Simulation summary

At the r2SCAN+rVV10 level, monoclinic CrTaSe5 (P21/m, no. 11) shows a theoretical monolayer bandgap E_g of 0.00 eV.
At the r2SCAN+U level, a neutral Cr vacancy in YCrTeO6 (P-31c) (Cr-rich) shows a change in total magnetic moment of 2 μ_B.
According to DFT-HSE06, diffusion of zirconium-site germanium via zirconium vacancies in monoclinic ZrO2 (4- charge state) has a [0 0 1] migration barrier of 2.69 eV and a highest solute-jump saddle-point energy E_sp of 2.31 eV.
At the DFT-r2SCAN level, the silicon-aluminum pair (Si_Hf–Al_Hf) in monoclinic ordered Hf0.5Zr0.5O2 (Pc, no. 7) (alloy in an ordered configuration) (remark: some electrons of Al_Hf–Si_Hf(-3) may be the host's own) shows a (-/3-) transition level above the valence band of 4.32 eV.
According to DFT-HSE06, a randomly mixed alloy of Sn0.738Zr0.262O2 (P42/mnm, no. 136) has a theoretical band gap of 3.6 eV.
According to DFT-r2SCAN, the neutral phosphorus vacancy in MnP-type RuP (in the phosphorus-rich limit) has a formation energy of 2.4 eV.
According to DD-RSH-CAM, P on Si's site in thortveitite (Sc2Si2O7) (C2/m) has a (+/-) transition level above the valence band of 7.18 eV and a (+/-) transition level below the conduction band of 1.52 eV.
At the DFT-r2SCAN level, As in dilute solid solution in tetragonal ZrCuSiP (P4/nmm, no. 129) (remark: it replaces P; with a chemical potential of -0.81 eV for the replaced atom) shows a heat of solution ΔH_sol from the pure element of -0.32 eV.
According to r2SCAN+rVV10, the (010) surface of CuSb2F12 (P-1) (ending in 2 F (out of 6 F) over Sb, 4 F (out of 6 F) and Cu) has a specific surface energy of 0.3 J/m^2.
At the DFT-HSE06 level, a (10-1)-oriented monoclinic ordered Mg0.5Hg0.5S surface (Cm, no. 8) (outermost layer MgHgS2, subsurface MgHgS, from the bulk band edges) shows an ionization potential of 6.6 eV.
According to DFT-r2SCAN, monoclinic Ba3Y2Cu2PtO10 (C2/m, no. 12) has a theoretical band gap of 1.5 eV.
At the r2SCAN with HSE06 band edges level, fluorine substituting for oxygen in barite (BaSO4) (4c site (0.19, 0.25, 0.55), most favorable growth conditions for this defect) shows a defect formation energy ΔH_D,q (q = +1, E_F = E_V) of -2.19 eV, a defect formation energy ΔH_D,q (q = 0, E_F = E_V) of 0.95 eV and a defect formation energy ΔH_D,q (q = -1, E_F = E_V) of 4.52 eV.
At the DFT-r2SCAN level, Sr2SnO4 (Cmce) shows a distance to the convex hull of 0.0 meV per atom, a cohesive energy of 5.24 eV atom⁻¹, a D_calc of 5.71 g/cm³ and a SOC-corrected formation energy of -2.638 eV atom⁻¹.
According to r2SCAN+rVV10, a small electron polaron in orthorhombic Te2SeO7 (Pmn21, no. 31) has an E_ST of 1.56 eV, a level position below the CBM of 3.67 eV, a lattice deformation energy of 2.11 eV and a barrier height for site-to-site hopping of 1.06 eV.
At the PBE0 level, phosphorus substituting for silicon in sinoite (Si2N2O) shows a metastable (-/2-) double acceptor level above the valence band of 6.76 eV.
According to DFT-r2SCAN, a randomly mixed alloy of LaRh0.733Pt0.267 (Cmcm, no. 63) has a ΔH_mix of -10.1 meV per atom, a regular-solution interaction parameter of -0.103 eV per shared site, a D_calc of 9.20 g/cm³ and a V/V_Vegard − 1 of -0.1 %.
At the DFT-HSE06 level, S on Cd's site in Cd2ZnS3 (Imm2) shows a (2+/+) double donor level above the valence band of 0.09 eV, a (2+/+) double donor level below the conduction band of 2.28 eV, a (+/0) donor level above the valence band of 0.49 eV, a (+/0) donor level below the conduction band of 1.88 eV, a (0/2-) transition level above the valence band of 2.01 eV and a (0/2-) transition level below the conduction band of 0.35 eV.
At the r2SCAN with HSE06 band edges level, carbon substituting for nitrogen in monoclinic ordered Sc0.25Al0.75N (Cm, no. 8) (2a site (0.3, 0, 0.29), most favorable growth conditions for the defect) shows a defect formation energy ΔH_D,q (q = +3, E_F = E_V) of -0.74 eV, a defect formation energy ΔH_D,q (q = +2, E_F = E_V) of 0.34 eV, a defect formation energy ΔH_D,q (q = +1, E_F = E_V) of 0.79 eV, a defect formation energy ΔH_D,q (q = 0, E_F = E_V) of 1.77 eV and a defect formation energy ΔH_D,q (q = -1, E_F = E_V) of 3.56 eV.
At the DFT-HSE06 level, potassium substituting for barium in rhombohedral Ba3W2O9 (R-3c, no. 167) shows a (+/0) donor level above the valence band of 0.87 eV, a (+/0) donor level below the conduction band of 4.14 eV, a (0/-) acceptor level above the valence band of 0.88 eV and a (0/-) acceptor level below the conduction band of 4.13 eV.
At the r2SCAN with HSE06 band edges level, nitrogen substituting for oxygen in YAB (YAl3(BO3)4) (R32, no. 155) (Wyckoff position 9e at (0.41, 0, 0.5)) (remark: further charges may be stable) shows a number of unpaired spins in charge state 0 of 1 and a number of unpaired spins in charge state -1 of 0.00.
At the r2SCAN with HSE06 band edges level, magnesium substituting for gallium in cubic ordered Ga0.25Al0.75P (P-43m, no. 215) (growth conditions most conducive to defect formation) shows an E_form (E_F at midgap) of 0.62 eV.
At the DFT-r2SCAN level, a (10-10)-oriented hexagonal perovskite Ba3MgSb2O9 surface (outermost layer Ba2O2 (out of Ba2Sb2O2), subsurface 2 O, 2 Sb (out of Ba2Sb2O2) and 4 O) shows a specific surface energy of 1.1 J/m^2.
According to r2SCAN with HSE06 band edges, a native gallium interstitial in triclinic Bi25GaO39 (P1, no. 1) (remark: further charges may be stable) has a (3+/+) transition level above the valence band of 2.04 eV and a (3+/+) transition level below the conduction band of 1.38 eV.
At the DFT-HSE06 level, the tin-gallium pair (Sn_Ga–Ga_Zn) in monoclinic InGaZnO4 (P2/m, no. 10) (alloy in an ordered configuration) shows a binding energy E_b for p-type limit, E_F = E_v (positive = bound) of -0.37 eV, a binding energy E_b for E_F = E_v + E_g/2 (positive = bound) of -0.37 eV, a binding energy E_b for n-type limit, E_F = E_c (positive = bound) of -0.37 eV and a binding energy E_b for neutral defects (positive = bound) of -0.37 eV.
According to DFT-r2SCAN, a (001)-oriented monoclinic Ba2SrRhO6 surface (C2/m, no. 12) (outermost layer half a plane of Sr, subsurface O) has a specific surface energy of 1.0 J/m^2.
At the r2SCAN+rVV10 level, a random alloy of MgTe0.244Se0.756 (F-43m) shows a formation energy of -1.3 eV atom⁻¹.
At the r2SCAN with HSE06 band edges level, N vacancy in Mg2GeSiN4 (Pmn21) (site 2a at 0 0.64 0.65) (remark: further charges may be stable) shows a free-to-bound emission linewidth at 300 K (hole capture in charge state 0) of 0.57 eV.
According to r2SCAN with HSE06 band edges, As on S's site in RuPS (P21/c) has a (+/-) transition level above the valence band of 0.46 eV and a (+/-) transition level below the conduction band of 0.78 eV.
According to DFT-r2SCAN, the (110) surface of Y4AuAl12 (Im-3m) (ending in 2 Al over Y2Al2) has an E_vac − E_F of 3.9 eV.
At the DFT-HSE06 level, a (010)-oriented paracelsian-type SrGa2Si2O8 surface (outermost layer O (out of 3 O), subsurface GaSiO2, 2 O (out of 3 O) and O, from the bulk band edges) shows an EA of 3.1 eV.
According to DFT-HSE06, the copper vacancy in triclinic Cu2ZnSnSe3S (P1, no. 1) (position 1a, x/a = 0.3, y/b = 0.76, z/c = 0.53) has a (0/-) acceptor level above the valence band of 0.03 eV and a (0/-) acceptor level below the conduction band of 0.87 eV.
According to DFT-HSE06, the silver vacancy in triclinic YAg2GaS4 (P1, no. 1) (position 1a, x/a = 0.22, y/b = 0.94, z/c = 0.44) (remark: further charges may be stable) has a (0/-) acceptor level above the valence band of 0.39 eV and a (0/-) acceptor level below the conduction band of 1.36 eV.